DFT results

- GaN(0001), with OH on three in four of the top Ga atoms and H2O on the rest, after replacing 5.7 OH per nm² by F, 1.05 nm² cell: r2SCAN+rVV10 (remark: from a provisional projection; the polar slab has an unscreened field; the starting surface has a lower form) mean F-Ga ICOHP (added F bonded to 1 Ga) -6.74 eV, mean F-Ga bond order ICOBI (added F bonded to 1 Ga) 0.61